Relaxed structures from a DFT study of rock-salt MgO with 2 Be for Mg in 16 formula units; one quasi-random cell, (111) film at -1% biaxial strain

They can include metastable forms, forms that only their symmetry keeps from distorting, and reference structures, such as a clean host or a free molecule. Many lattices were held, and may come from another functional. Learned potentials proposed many of the starting structures, and made any amorphous part.

A crystal, started in the rock salt structure (2 Be, 14 Mg and 16 O atoms), loosely relaxed in PBEsol while clamped as a (111) film:
32
Lattice="4.1926 4.1363 4.2249 4.164 4.1665 -4.1274 -4.1738 4.1602 -4.1993" pbc="T T T"
Mg -0.056 6.301 -6.259
O 2.104 8.298 -4.302
O -2.046 4.301 -4.199
Mg 2.11 10.395 -4.209
O -0.15 6.207 -4.125
Mg 2.091 6.222 -4.117
O 4.137 6.251 -4.129
Be -1.769 5.832 -3.757
O -2.035 6.238 -2.216
Mg 0.087 2.063 -2.057
O -2.067 2.256 -2.079
O -0.122 4.141 -2.057
Mg 4.222 6.2 -2.089
O 2.072 6.281 -2.078
Mg 2.119 8.373 -2.064
Mg 2.094 4.128 -2.022
O 4.121 4.166 -2.048
Mg 0.031 6.262 -2.038
O 4.202 8.34 -2.049
Be -1.759 3.851 -1.771
Mg 0.043 0.056 0.034
Mg 0.104 4.124 0.036
Mg 4.134 4.168 -0.011
O 2.1 4.286 0.027
O 0.032 6.266 -0.007
Mg 2.117 6.313 0.035
O 4.199 6.252 0.011
Mg 4.211 8.272 0.03
O 6.251 8.33 0.029
O 6.276 6.23 2.015
Mg 2.124 4.17 2.054
O 4.205 4.168 2.103

A crystal, started in the rock salt structure (2 Be, 14 Mg and 16 O atoms), relaxed in PBEsol while clamped as a (111) film:
32
Lattice="4.1991 4.1768 4.1824 4.1662 4.18 -4.1416 -4.1759 4.1467 -4.1851" pbc="T T T"
O 2.005 6.404 -6.211
O 0.108 8.29 -6.222
Be 1.739 8.005 -5.931
O 2.014 8.294 -4.327
O -2.082 4.272 -4.172
Mg 2.086 10.398 -4.239
O -0.188 6.196 -4.132
Mg 2.078 6.219 -4.131
O 4.108 6.25 -4.145
Be -1.792 5.802 -3.744
O -2.069 6.23 -2.218
O 2.098 10.4 -2.215
Mg 0.037 2.123 -2.052
O 0.057 4.16 -2.088
Mg 0.019 6.208 -2.05
O 2.089 6.288 -2.094
Mg 4.199 6.26 -2.114
O 4.174 8.343 -2.091
Mg 2.086 8.381 -2.088
Mg 4.089 10.38 -2.077
Mg 2.086 4.119 -2.033
Mg 0.057 4.117 -0.052
Mg 0.015 0.04 -0.014
Mg 4.085 4.182 0.047
O 2.094 4.296 0.009
O 0.003 6.269 -0.024
Mg 2.092 6.322 0.01
O 4.173 6.27 -0.018
Mg 4.203 8.294 0.045
O 6.273 8.359 -0.019
Mg 2.09 4.175 2.03
O 4.181 4.194 2.085
